DFT results

At the RPBE//r²SCAN+rVV10 level, the removal of one surface atom as Mo(g) on Mo(100) surface carrying 2.5 adsorbed chlorine atoms per nm², with no termination before adsorption (cell area 0.79 nm²) (remark: not checked against measurements; an upper bound; r2SCAN+rVV10's magnetism here may be an artefact) shows a lowest-energy removal cost among the sites examined, any ligands taken off the surface of 5.93 eV.
According to HSE06//r²SCAN+rVV10, the removal of one surface atom as SiH(g) on Si$_{0.5}$Ge$_{0.5}$(100)-(2×1) slab with every dimer atom bonded to a single H (cell area 1.23 nm²) (remark: not checked against measurements; an upper bound; one random arrangement of the alloy) has a lowest-energy removal cost among the sites examined, any ligands taken off the surface of 6.20 eV.